First-principles data

tetragonal CoRh in I4_1/amd, No. 141, (101) facet, 13.0 Å thick layer by BLYP (remark: doubtful: it includes the strain energy of another functional's geometry) => surface energy 1.85 J/m²
L12 AgPt3, lutetium atom occupying a silver lattice site, 1-in-8 replacement by rev-vdW-DF2 => D(E) averaged from about 0.4 eV below to about 0.4 eV above EF 0.837 states/eV per atom
trigonal RhRb2F6 in P-3m1, No. 164, neutral interstitial lithium, 27-atom supercell by r2SCAN meta-GGA => total magnetization of the cell 2 μ_B, largest atomic spin magnetic moment 0.635 μ_B
hexagonal Zn2RuSi in P6_3/mmc, No. 194 by HSE06 hybrid DFT (remark: doubtful: it includes the strain energy of another functional's geometry) => E_form -0.33 eV per atom